When thermal ALD of Ru on Ru(0001) from Ru(cymene)(tmm), then HI, then H2 (doses: 10 Pa for 2 s then 100 Pa for 10 s then 100 Pa for 10 s, with 5 s purges, cymene: p-cymene, tmm: trimethylenemethane) is calculated with a mean-field microkinetic model on RPBE//rev-vdW-DF2 (worse than guessing on published processes) (remark: this model missed its lab check; the model has no sink for the precursor's carbon, so any that stays limits growth; no growth of Ru; that may be false, as this functional puts deposition too far uphill), the net growth per cycle (GPC) of Ru at 100 °C is 0.00 atoms/nm², the net growth per cycle (GPC) of Ru at 200 °C is 0.00 atoms/nm², the net growth per cycle (GPC) of Ru at 300 °C is 0.00 atoms/nm² and the net growth per cycle (GPC) of Ru at 400 °C is 0.00 atoms/nm².
We ran a mean-field microkinetic model on r2SCAN+rVV10//rev-vdW-DF2 (worse than guessing on published processes) on the RuCl4/SiH3CH3 thermal ALD process for RuSi on Ru/Si-terminated RuSi(110) (CsCl structure) (doses: 10 Pa for 2 s then 100 Pa for 10 s, with 5 s purges) (remark: this model missed its lab check; growth from the precursor alone may be false; the precursor may be bound too weakly, as this method favours another spin; saturation is unsure, as dense layers rebuild the surface; self-limited growth, off the film's composition, with solid C favoured) and found that its net growth per cycle (GPC) of Ru at 100 °C is 4.8 atoms/nm², its net growth per cycle (GPC) of Si at 100 °C is 0.00 atoms/nm², its net growth per cycle (GPC) of Ru at 200 °C is 5.6 atoms/nm² and its net growth per cycle (GPC) of Si at 200 °C is 1.3 atoms/nm².